With r2SCAN+U, we obtain for Rb3Na2UF9 (P-3m1) an electrons per atom (filled shells, F 2p) of 5.6 and a band centre from the valence band top (filled shells, F 2p) of -4.08 eV.
Calculations on Cr2Fe3Rh4 (C2/m, monoclinic) with DFT-r2SCAN yield a site moments (Cr) of -2.92 μB.
With DFT-r2SCAN, we obtain for Sr2(Se2O5)(SeO3) (P-1, triclinic) a bulk modulus of 31 GPa.
Calculations on Hf8C3N3S2 (P-3m1) with DFT-r2SCAN yield a states at the Fermi level of 0.26 per eV per atom.
With r2SCAN+U, we obtain for Sr2La2MgMnO8 (Pmm2, orthorhombic) an electron mass (along c) of 23 m_e.
Calculations on Tl2CoGeO6 (R3, rhombohedral) with r2SCAN+U yield a mean Bader charge (Tl) of 1.62 e, a mean Bader charge (Co) of 1.43 e, a mean Bader charge (Ge) of 2.50 e and a mean Bader charge (O) of -1.19 e.
Calculations on MnAgAu2 (I-4m2) with DFT-r2SCAN yield a formation energy of -0.18 eV per atom.
With DFT-r2SCAN, we obtain for SrHfSi2O7 (C2, monoclinic) a r2SCAN gap without the coupling of 5.74 eV.
Calculations on cubic Laves phase CaPd2 with DFT-r2SCAN yield a permittivity at 633 nm (ε1) of -9.6 and a permittivity at 633 nm (ε2) of 15.
Calculations on C13H15ClINO2 (P-1, triclinic) with r2SCAN+rVV10 yield an energy above hull of 171 meV/atom, a cohesive energy of 4.73 eV/atom, a density of 1.83 g/cm³ and a formation energy with spin-orbit coupling of -0.224 eV/atom.
Calculations on Nd3ReO7 (Cmcm) with DFT-r2SCAN yield a mean Bader charge (Nd) of 2.22 e, a mean Bader charge (Re) of 2.55 e and a mean Bader charge (O) of -1.32 e.
Calculations on Sn4SeBr6 (Cm, monoclinic) with r2SCAN+rVV10 yield a mean Bader charge (Sn) of 1.14 e, a mean Bader charge (Se) of -0.88 e and a mean Bader charge (Br) of -0.61 e.